First-principles data

## SiCl2* on Mo(110)
rev-vdW-DF2 results
zero-point energy change on adsorption: 0.03 eV
net Bader charge on the adsorbate: -0.69 e
work function change on adsorption (one adsorbate per 1.12 nm²): -0.06 eV
highest harmonic wavenumber of the adsorbate: 381 cm-1